MnGe₅Te₆Se (space group R3m, rhombohedral), u: 8.5, double counting: fixed, bands: r2scan, kelvin: 600 | r2SCAN+DMFT at 600 K with U = 8.5 eV and a fixed double counting (remark: with mostly assumed scattering) | paramagnetic PF (DMFT, 600 K) 3.7 μW/(cm K²) | electronic thermal conductivity κ_e in the paramagnetic state at 600 K from DMFT 8.3 W m-1 K-1
Mg₂MnPd₃Te₃ (space group Imm2, orthorhombic), double counting: fixed, bands: r2scan, kelvin: 600 | r2SCAN+DMFT at 600 K with a fixed double counting (remark: with mostly assumed scattering) | paramagnetic PF (DMFT, 600 K) 0.3 μW/(cm K²) | electronic thermal conductivity κ_e in the paramagnetic state at 600 K from DMFT 0.8 W m-1 K-1